Computed values

Q: What does DFT (r2SCAN) give for Cs4RbU3O12 (Im-3m)?
A: The plasma frequency is 0.49 eV, the rms Fermi velocity is 0.47 ×10⁵ m/s, the resistivity times mean free path is 121 ×10⁻¹⁶ Ω m² and the spin polarisation of current is -100 %.

Task: estimate the r2SCAN+U result for Fe2OF3 (Cmcm).
Answer: other spins edge below the valence band top 1.34 eV and other spins edge above the conduction band bottom 2.55 eV

Task: estimate the DFT (r2SCAN) result for MgVRuIr (F-43m) (remark: metallic, and in good metals electrons carry most of the heat).
Answer: bulk over shear modulus 1.90, longitudinal sound speed 5.90 km/s, transverse sound speed 3.28 km/s, mean sound speed 3.65 km/s, Debye temperature 453 K and minimum lattice thermal conductivity 1.2 W/(m K)

Task: estimate the DFT (r2SCAN) result for the 99Ru Mössbauer parameters of RuMo2Se4 (P-1).
Answer: isomer shift against Ru metal (Ru) -0.37 mm/s, quadrupole coupling (Ru) 0.31 mm/s, field gradient Vzz (Ru) 3.96 ×10²¹ V/m² and field gradient's asymmetry (Ru) 0.93